Simulation summary

1. Hf3ZrN4 (Pm-3m): r2SCAN magnetic moment per atom 0.00 μB/atom
2. Mo4Lu2O15 (P2_1/c): HSE06 magnetic moment per atom 0.00 μB/atom
3. TlSr2 (P-62m): r2SCAN magnetic moment per atom 0.24 μB/atom
4. Al2MgSiN4 (I-42m): r2SCANh magnetic moment per atom 0.00 μB/atom
5. Al3CoMn2 (P4/mmm): r2SCAN magnetic moment per atom 0.00 μB/atom
6. Ti3C2Cl (P-3m1): PBEsol magnetic moment per atom 0.00 μB/atom
7. Mo4TiCdCs2O16 (P-1): r2SCAN magnetic moment per atom 0.00 μB/atom
8. Al4PbBaO8 (P2_1): r2SCAN magnetic moment per atom 0.00 μB/atom